Ge dangling bond back-bonded to three Si atoms near the SiO2/relaxed Si0.75Ge0.25(001) interface, at a depth of 0.6 Å in the Si0.75Ge0.25 from interface 2 by TASK (remark: one site in one model; the same calculation in HSE06 failed its lab check on Si and SiC) → thermodynamic charge transition level ε(0/-1) referenced to the Si0.75Ge0.25 valence band maximum 0.09 eV
anatase (titanium dioxide), Cu diffusing interstitially, path: the lowest for long-range travel, charge +2 by r2SCAN (remark: the supercell may bias an open shell's anisotropy; not checked against measurements) → biaxial strain sensitivity of the activation energy for migration, (001) plane, tension positive 30 meV/%, minimum strain derivative of the migration barrier over orientations, uniaxial stress along [100] (tensile strain positive) -56 meV/%, max. dE_m/dε over orientations (uniaxial stress ∥ [100], tensile ε > 0) 80 meV/%
4H-SiC [P63mc], Si on C's site next to interstitial H, 4H polytype, charge +1, Cs symmetry, local vibrational mode: the 3rd highest of 3, mostly of atoms other than the defect's H, in a phonon gap by r2SCAN (remark: its lab check passed, but had no case like this) → harmonic vibrational frequency 688 1/cm, harmonic wavenumber with deuterium substituted for the hydrogen atom of the defect 683 1/cm, harmonic frequency with one ²⁸Si atom 1.48 Å from the defect's H replaced by ³⁰Si 679 1/cm
rutile-phase TiO2, epitaxial (001) film retaining 25% of the pseudomorphic strain on RuO2, space group P42/mnm, indexed on the ideal rutile cell with a ≤ b, monodomain, fixed strain, T = 0 K by LDA (remark: the same calculation in r2SCAN+rVV10 missed its lab check; functionals disagree over twofold along one direction; undoped rutile TiO2 comes out much too soft) → orientationally averaged static dielectric constant 206, out-of-plane static κ 279, static ε_r (E ∥ a) 170, total (electronic + ionic) dielectric constant along b 170, zero-frequency relative permittivity for E ∥ c 279
gas-phase reaction Ni(acac)2 → Ni(acac)(CH3) + CH3C(O)CHCO, acac: acetylacetonate by rev-vdW-DF2//PBE0-D3(BJ) (remark: not checked against measurements; a ground state's spin is unsure) → ΔH_r(T = 298 K) 316.4 kJ mol⁻¹
transition state for gas-phase ligand exchange between WF6 and Al(CH3)2Cl to give WClF5 and Al(CH3)2F, step 2 of the 2-step singlet mechanism by ωB97X-V → W–F separation for the bond that undergoes scission in the reaction 2.76 Å, W–F Mayer BO (bond cleaved in the reaction) 0.12, Al–Cl separation for the bond that undergoes scission in the reaction 2.70 Å, Al–Cl Mayer BO (bond cleaved in the reaction) 0.22, tungsten–chlorine distance for the bond that the reaction forms 2.35 Å, W–Cl Mayer BO (bond made in the reaction) 0.93
gas-phase reaction e + AlH2(SiH3) → AlH(SiH3) + H⁺ + 2e by r2SCAN-D4//ωB97X-D3(BJ) (remark: not checked against measurements) → minimum energy thermochemically required for the reaction at 0 K 16.93 eV
Ge(100)-(2×1), with one H on each dimer atom, surface Ge atom (bonded to 3 Ge, and to Si of the adsorbate; 0.1 Å above the adsorbate-free surface's top heavy atom) beside the adsorbed product of the step Ge-H* + SiMe3(NMe2) → Ge-SiMe3* + HNMe2, coverage 0.78 per nm² by r2SCAN on r2SCAN+rVV10 geometries (remark: the product may have lower forms) → Ge Bader charge (ground state) -0.22 e, Q_Bader of Ge (final state, incl. core-hole charge) -0.63 e
amorphous multicomponent oxide with In, Ga and Zn cations in a mole ratio of 1:3:2, Zn atom (bonded to 4 O at 1.94 to 2.17 Å), defect-free quenched configuration #2 by r2SCAN with semicore states (remark: such values missed their lab check; a learned potential made the glass) → QCC C_Q for Zn-67 33.1 MHz
the aqueous cleavage of the Ti-N bond of Ti(OH)3-NHTi(OH)3 (a cluster model of the oxidised surface of a nitride of Ti) by NH3, 3 further explicit waters, etchant at 1 mol/L, a path on which the metal first binds the new group by ωB97M-V/C-PCM//B3LYP-D4 (remark: this method missed its lab check; includes the metal's uptake of water; the metal may hold too few waters; forms with a further bridge, which can be much lower, were left out) → complexation free energy at 25 °C (reactant complex minus separated reactants) -35.0 kJ mol⁻¹, free energy of the Ti–N bond-forming transition state TS1 relative to the isolated reactants at 25 °C 9.7 kJ mol⁻¹, ΔG(separated reactants → intermediate) at 25 °C, with the bond still intact and a new ligand other than water on the metal -22.1 kJ mol⁻¹, ΔG‡(TS2) with respect to the separated reactants for Ti–N bond scission at 25 °C -6.6 kJ mol⁻¹, relative Gibbs energy of the post-reaction complex (25 °C, separated reactants as zero) -72.3 kJ mol⁻¹
single Pd vacancy at the mixed Pd/Si-terminated Pd2Si(10-10) surface (Fe2P type), unreconstructed, termination with the lowest surface energy by r2SCAN (remark: not checked against measurements; the vibrations may not be converged with the k-points; a lower path may exist; the crystal distorts easily, so it may depend on the cell; may be far off, as the crystal is nearly unstable) → Vineyard attempt frequency across [001] 53 THz
the reaction Cu(hfac)* → Cu* + hfac* on Cu(111), hfac: hexafluoroacetylacetonate by rev-vdW-DF2 → copper-oxygen distance in the activated complex (bond being broken) 3.89 Å, TS imaginary mode frequency with a frozen slab (absolute value) 21 1/cm, total net Bader charge of the adsorbed species in the TS geometry -0.80 e, zero-point energy correction to the forward activation energy -0.03 eV
the gas-phase dissociative ionization e⁻ + BFBr → BF + Br⁺ + 2 e⁻ by PBE0-D3(BJ)//ωB97X-D3(BJ) (remark: not checked against measurements) → minimum energy thermochemically required for the reaction at 0 K 14.15 eV
clean (111) surface of platinum, reaction RuCpEt(CO)2 → C9H9O2Ru* + H* (by C-H scission; RuCpEt(CO)2 = dicarbonyl(cyclopentadienyl)(ethyl)ruthenium), 1.07 nm² slab cell, gas phase at 10 Pa by transition-state theory on rev-vdW-DF2//r2SCAN+rVV10 (remark: this method missed its lab check on sticking probabilities; its electronic state is in doubt; with estimated vibrations) → Arrhenius activation energy referenced to the adsorbed state at 250 °C 0.50 eV, log10(k/s⁻¹) from the adsorbed state at 250 °C 7.6, decadic logarithm of the reverse reaction rate constant, k in s⁻¹, at 250 °C 8.0, log10 of the probability of reaction per gas-surface collision at 250 °C 0.0
tin silicate model compound Si(OH)3-OSn(OH)3 undergoing H3PO4-facilitated Si–O hydrolysis in water, 3 additional explicit water molecules, 1 M etchant, associative mechanism by LC-ωPBE-D3(BJ)/SMD//B3LYP-D4 (remark: this method missed its lab check; includes the metal's uptake of water; the metal may hold too few waters; forms with a further bridge, which can be much lower, were left out) → TS4 Gibbs energy ΔG referenced to the separate reactants at 25 °C (Si–O bond rupture) 10.4 kJ mol⁻¹, relative Gibbs energy of the post-reaction complex (25 °C, separated reactants as zero) -54.9 kJ mol⁻¹
gaseous CFCl, name: chlorofluoromethylene by PBE0-D3(BJ)//ωB97X-D3(BJ) (remark: not checked against measurements) → vertical EA 0.70 eV, VDE (anion) 1.73 eV